Calculations on the reaction Zr-O + H2 → Zr-H + H-O of one molecule with one Zr-O bond in amorphous Zr2Al2O7 network (in the reaction product, at one Zr–O bond (2.12 Å) selected for a low-lying transition state, attacked Zr with 6 O neighbours, leaving O with 2 Al and 1 Zr neighbours at 108° and 130° to the bond) with r²SCAN+rVV10 (remark: a learned potential made the glass; other bonds change too; the attacked bond doesn't fully break) yield a leaving-group distance d(Zr–O_lg) at the attacked Zr of 2.28 angstrom, a Zr–H attack distance (target atom to the attacking atom of the molecule) of 2.27 angstrom, a H(attacking)–H(transferred) distance of 1.56 angstrom and a distance between the leaving O and the transferred H of 1.00 angstrom. Calculations on the reaction Zr-O + H2S → Zr-SH + H-O of one molecule with one Zr-O bond in amorphous ZrO2 network (in the product for a single 1.96 Å bond picked because its product lies low, with 6 O on the attacked Zr and 2 Zr on the leaving O at 146° to the bond) with r²SCAN+rVV10 (remark: a learned potential made the glass; other bonds change too) yield a leaving-group distance d(Zr–O_lg) at the attacked Zr of 2.56 angstrom, a Zr(attacked)–S(molecule) distance of 2.66 angstrom, a separation of the migrating hydrogen from the molecule-derived sulfur of 2.62 angstrom and a distance between the leaving O and the transferred H of 0.99 angstrom.